First-principles data

With DFT-r2SCAN, we obtain for the Sr_La-V_La complex in A-lanthana (remark: the host may rearrange around Sr_La–v_La(-2)) a metastable (1-/2-) double acceptor level above the valence band of 0.58 eV and a metastable (2-/3-) triple acceptor level above the valence band of 1.23 eV.
With r2SCAN+U, we obtain for a v_Co^{0} center in monoclinic cobalt pyrovanadate (Co2V2O7) [P21/c] (site 4e at 0.31 0.11 0.18, Co-rich) an energy of formation of 4.34 eV.
Calculations on a (010)-oriented orthorhombic Pd3Sr2P3 surface [Immm] (Pd3Sr2P3-terminated, with Pd3Sr2P3 beneath) with DFT-r2SCAN yield a surface formation energy of 1.19 J m-2.
With DD-RSH-CAM, we obtain for a V_F center in cuspidine (Ca4Si2O7F2) (site 4e at 0.43 0.51 0.6) (remark: further charges may be stable) a (1+/0) donor level above the valence band of 6.44 eV, a (1+/0) donor level below the conduction band of 2.48 eV, a (0/1-) acceptor level above the valence band of 7.68 eV and a (0/1-) acceptor level below the conduction band of 1.24 eV.
With DFT-r2SCAN, we obtain for a (110)-oriented tetragonal FeCu4La4BaO13 surface [P4/m] (BaFeO-terminated, with O beneath and, on the other side, O-terminated, with LaO beneath) a mean specific surface energy of 1.20 J m-2 and an azimuthally averaged mean surface stress (tensile > 0) of 1.0 N/m.
With r2SCAN+rVV10, we obtain for NbSe2I2 [C2/m] a NN Se–Se separation of 2.29 Å, a NN Nb–Se separation of 2.62 Å and a NN Nb–I separation of 2.98 Å.
Calculations on orthorhombic PtPdSr6 [Amm2] with r2SCAN+rVV10 yield an average volume per atom of 38.0 Å³/atom.
With r2SCAN with HSE06 band edges, we obtain for a H_i center in rhombohedral CaGeB2O6 [R-3] (in the growth that favours it most) a formation energy with the Fermi level at midgap of 1.44 eV.
With DFT-r2SCAN, we obtain for a (001)-oriented monoclinic MoGdO4Cl surface [C2/m] (O-terminated, with Mo beneath, from the bulk band edges) an ionization energy of 8.22 eV.
With r2SCAN with HSE06 band edges, we obtain for an O_i center in ordered inverse spinel magnesium gallate [P4122] (in the growth that favours it most) (remark: further charges may be stable) a formation energy with the Fermi level at midgap of 3.80 eV.
Calculations on a La_Ca center in tetragonal barium calcium tungstate (Ba2CaWO6) [I4/m] (in the growth that favours it most) with r2SCAN with HSE06 band edges (remark: further charges may be stable) yield a formation energy with the Fermi level at midgap of -1.21 eV.
Calculations on a randomly mixed alloy of NbP0.25V0.75O5 [Pnma] with DFT-r2SCAN yield an average volume per atom of 15.6 Å³/atom.
Calculations on a (101)-oriented marcasite-type ruthenium ditelluride surface [Pnnm] (Te-terminated, with Ru beneath) with DFT-r2SCAN yield a mean tensile surface stress (τ11 + τ22)/2 of -0.2 N/m.
Calculations on the C_O-W_Hf complex in monoclinic hafnia [P21/c] with PBE0 (remark: C_O–W_Hf(+5) has rearranged away from the named sites; C_O–W_Hf can rearrange into a lower defect) yield an E_bind for C_O^{3+} + W_Hf^{2+} → (C_O-W_Hf)^{5+} (positive if bound) of -0.27 eV.
Calculations on a V_Cu^{0} center in cubic InCu4Y [F-43m] (Cu-rich) with DFT-r2SCAN yield a formation energy before geometry optimization of 1.30 eV and a ΔM_tot of 0.0 μ_B.
With r2SCAN with HSE06 band edges, we obtain for a Ga_Ge center in type-II clathrate germanium (site 96g at 0.07 0.07 0.37, in the growth that favours it most) a formation energy with the Fermi level at midgap of 0.54 eV.
With DFT-HSE06, we obtain for the (011) surface of MnF5 [P21] (ending in F over F and F, from the bulk band edges) (remark: The electron affinity lies outside the usual range, so it may be wrong) an ionization energy of 11.46 eV.
Calculations on a H_i center in orthorhombic AuBaSF [Cmme] with r2SCAN with HSE06 band edges yield an unpaired electron number in the q = +1 state of 0.00, an unpaired electron number in the q = 0 state of 1 and an unpaired electron number in the q = -1 state of 0.00.
Calculations on the dilute limit of P doping in hexagonal AuThSi [P-6m2] with DFT-r2SCAN (remark: it replaces Si; with a chemical potential of -1.19 eV for the replaced atom) yield a heat of solution with respect to the pure elemental solute of -1.73 eV.
Calculations on a N_O center in anhydrite (calcium sulfate) (site 8g at 0.17 0.51 0.25) with r2SCAN with HSE06 band edges (remark: further charges may be stable) yield a (0/1-) acceptor level above the valence band of 3.08 eV and a (0/1-) acceptor level below the conduction band of 5.02 eV.
Calculations on Cr on Mg's site in MgZn2O3 [Imm2] with r2SCAN with HSE06 band edges (remark: further charges may be stable) yield a (2+/1+) double donor level above the valence band of 1.89 eV, a (2+/1+) double donor level below the conduction band of 1.31 eV, a (1+/0) donor level above the valence band of 3.19 eV and a (1+/0) donor level below the conduction band of 0.01 eV.
Calculations on a F_S center in hexagonal AlMgLa3S7 [P63] (site 6c at 0.1 0.58 0.27, in the growth that favours it most) with r2SCAN with HSE06 band edges (remark: further charges may be stable) yield a formation energy at the VBM for charge state +1 of -1.48 eV and a formation energy at the VBM for charge state -1 of 4.57 eV.
Calculations on LiY(BH4)4 [P-42m] with r2SCAN+rVV10 yield an energy above the ground-state hull of 15 meV atom⁻¹, an atomisation energy per atom of 3.44 eV atom⁻¹ and a mass density of 1.24 g/cm³.
With DFT-r2SCAN, we obtain for a (0001)-oriented hexagonal Ag2Ba surface [P6/mmm] (terminated by 2 Ag, with Ba beneath) an electron work function of 4.22 eV.